Simulation summary

compound  space group  theory  remark  result
PS<sub>4</sub>Se<sub>3</sub>Y<sub>8</sub>  R-3m, #166  r²SCAN  -  stiffness matrix element C<sub>11</sub> 150 GPa; stiffness matrix element C<sub>12</sub> 49.7 GPa; stiffness matrix element C<sub>13</sub> 68.3 GPa; stiffness matrix element C<sub>33</sub> 134 GPa; stiffness matrix element C<sub>44</sub> 72.7 GPa; stiffness matrix element C<sub>14</sub> -29.7 GPa
FrNiO<sub>9</sub>P<sub>3</sub>  R32, #155  HSE06  -  calculated direct band gap 6.21 eV; calculated band gap with SOC 6.18 eV
CsS<sub>2</sub>Sb  P2<sub>1</sub>/c, #14  r²SCAN+rVV10  -  energy spacing of the two uppermost valence bands 0.00 eV
Ti2CoRhBi2  Pm  r²SCAN shifted to the HSE06 gap  -  calculated offset of the absorption onset above the band gap 0.60 eV; threshold energy for direct absorption of 10 per micrometer 1.84 eV; direct optical absorption coefficient α at λ = 589 nm 58 per μm; η<sub>max</sub> of an ideal 0.5 μm thick solar cell (direct transitions only) 17.1 %
Li<sub>2</sub>SrCaCl<sub>6</sub> (lithium strontium calcium chloride)  R3, #146  r²SCAN+rVV10 shifted to the HSE06 gap  -  threshold energy for direct absorption of 1 per micrometer 7.08 eV; calculated offset of the absorption onset above the band gap 0.09 eV; threshold energy for direct absorption of 10 per micrometer 7.51 eV; direct optical absorption coefficient α at λ = 589 nm 0.00 per μm; η<sub>max</sub> of an ideal 0.5 μm thick solar cell (direct transitions only) 0.0 %
Sc-Mg-Rh-Pd compound Sc<sub>4</sub>MgRh<sub>2</sub>Pd  R-3m, #166  r²SCAN  -  electron occupation of the 3d subshell per scandium atom 1.8; mean energy of the filled scandium 3d states measured from the Fermi level -2.22 eV; electron occupation of the 4d subshell per rhodium atom 8.4; mean energy of the filled rhodium 4d states measured from the Fermi level -2.75 eV; electron occupation of the 4d subshell per palladium atom 9.3; mean energy of the filled palladium 4d states measured from the Fermi level -4.00 eV
CaFe<sub>2</sub>I<sub>8</sub> (calcium iron iodide)  C2/m, #12  r²SCAN+U+rVV10  -  absolute value of the spin moment μ<sub>S</sub> at the Fe site (SOC included) 3.79 Bohr magnetons; absolute value of the spin moment μ<sub>S</sub> at the I site (SOC included) 0.11 Bohr magnetons
Ba<sub>2</sub>Bi<sub>3</sub>Sb<sub>2</sub> (barium bismuth antimonide)  C2/m, #12  r²SCAN+rVV10  -  real part of the relative permittivity at 633 nm -2.2; Im(ε) at 633 nm 20
Sr-Pd-Sn compound SrPd<sub>2</sub>Sn  R-3m, #166  r²SCAN  -  E<sub>f</sub> -0.7 eV/atom
PdTi<sub>2</sub>Se<sub>4</sub> (palladium titanium selenide)  C2/m, #12  r²SCAN  metallic, and in good metals electrons carry most of the heat  K/G 2.37; longitudinal speed of sound 4.36 km/s; shear sound velocity 2.27 km/s; average elastic wave velocity v<sub>m</sub> 2.53 km/s; θ<sub>D</sub> 278 K; theoretical minimum κ<sub>L</sub> 0.67 W/(m K)
NbVO<sub>4</sub> (niobium vanadium oxide)  I4<sub>1</sub>md, #109  r²SCAN+U  -  hole effective density of states (Nv) at room temperature 6.9e+20 per cm³; E(VB) − E(VB−1) in the spin channel of the valence-band maximum 0.00 eV; depth of the opposite-spin valence-band top below the VBM 1.47 eV
NH4F·NH3  Pca21  r²SCAN+rVV10  -  V/N 8 Å³/atom
Y-Pd-Zn-Sn compound Y<sub>2</sub>Pd<sub>4</sub>ZnSn<sub>3</sub>  P-4m2, #115  r²SCAN  -  NN Pd–Sn separation 2.55 Å; NN Pd–Zn separation 2.61 Å; NN Y–Pd separation 3.28 Å
Ga<sub>2</sub>Po<sub>5</sub>  I4/m, #87  r²SCAN+rVV10  -  electric field gradient V<sub>zz</sub> at Ga -0.38 ×10²¹ V/m²; EFG asymmetry parameter η at the Ga site 0.00; Ga NQCC (absolute value) 1.57 MHz; highest ν<sub>NQR</sub>(Ga) 0.786 MHz
Cu2AgZn  Cmcm  r²SCAN  -  electric field gradient V<sub>zz</sub> at Zn 0.60 ×10²¹ V/m²; EFG asymmetry parameter η at the Zn site 0.71; Zn NQCC (absolute value) 1.78 MHz; highest ν<sub>NQR</sub>(Zn) 0.494 MHz
Mg-Zn-Sn compound MgZn<sub>4</sub>Sn  F-43m, #216  r²SCAN  -  zinc 3d density of states at the Fermi energy per eV per zinc atom 0.009; tin 5s density of states at the Fermi energy per eV per tin atom 0.054; tin 5p density of states at the Fermi energy per eV per tin atom 0.37
Sr2Pd3ZnAl4  P-4m2  r²SCAN  -  optical reflectivity R at 450 nm 64 %; optical reflectivity R at 550 nm 72 %; optical reflectivity R at 633 nm 71 %; optical reflectivity R at 650 nm 71 %
Sr-Ca-Bi compound Sr<sub>4</sub>Ca<sub>2</sub>Bi<sub>5</sub>  Ibam, #72  r²SCAN+rVV10  -  electric field gradient V<sub>zz</sub> at Ca 1.76 ×10²¹ V/m²; EFG asymmetry parameter η at the Ca site 0.07; Ca NQCC (absolute value) 1.73 MHz; highest ν<sub>NQR</sub>(Ca) 0.371 MHz
AsCd<sub>4</sub>ITe<sub>2</sub>  I-42m, #121  r²SCAN+rVV10  -  energy above the ground-state hull 15 meV per atom; cohesive energy 2.28 eV/atom; crystal density 5.55 g/cm3; formation energy with SOC -0.420 eV/atom
Ca-Mg-Rh compound Ca<sub>2</sub>MgRh<sub>2</sub>  P4/mbm, #127  r²SCAN  -  400–700 nm absorption cross section per volume of a sphere in water in the small-particle limit 16 μm²/μm³; 700–1350 nm absorption cross section per volume of a sphere in water in the small-particle limit 5.1 μm²/μm³
HNa<sub>2</sub>O<sub>4</sub>P  P2<sub>1</sub>/c, #14  r²SCAN  -  calculated bandgap 5.6 eV
Rb<sub>3</sub>Nd<sub>2</sub>TmTe<sub>6</sub> (rubidium neodymium thulium telluride)  C2/m, #12  r²SCAN+rVV10 shifted to the HSE06 gap  -  n(0) 2.48; high-frequency dielectric constant 6.13; real refractive index (589 nm) 2.79; Δn (long-wavelength limit) 0.166; double refraction for 589 nm light 0.308; threshold energy for direct absorption of 1 per micrometer 2.73 eV
TiV<sub>2</sub>Mo<sub>3</sub>B<sub>4</sub> (titanium vanadium molybdenum boride)  Amm2, #38  r²SCAN  -  mean atoms-in-molecules (AIM) basin volume for Ti 8.8 Å^3; mean atoms-in-molecules (AIM) basin volume for V 9.8 Å^3; mean atoms-in-molecules (AIM) basin volume for Mo 13.5 Å^3; mean atoms-in-molecules (AIM) basin volume for B 9.7 Å^3
Sc<sub>4</sub>GaSnN<sub>2</sub> (scandium gallium tin nitride)  P-6m2, #187  r²SCAN  -  scandium 3d density of states at the Fermi energy per eV per scandium atom 0.68; gallium 4s density of states at the Fermi energy per eV per gallium atom 0.030; gallium 4p density of states at the Fermi energy per eV per gallium atom 0.34; tin 5s density of states at the Fermi energy per eV per tin atom 0.018; tin 5p density of states at the Fermi energy per eV per tin atom 0.16; nitrogen 2p density of states at the Fermi energy per eV per nitrogen atom 0.028